Computed values

We ran r²SCAN on monoclinic Hf2Zr2GaSi [C2] and found that its Zr–neighbour distance averaged over the 15 closest atoms is 3.221 Å and its Hf–neighbour distance averaged over the 15 closest atoms is 3.220 Å. We ran r²SCAN on HfZr3Pd4Ge4 [Pm] and found that its Zr–neighbour distance averaged over the 15 closest atoms is 3.105 Å and its Hf–neighbour distance averaged over the 15 closest atoms is 3.098 Å.